First-principles data

[r²SCAN] HgCdSeTe [P3m1]: atomic volume = 32 Å^3/atom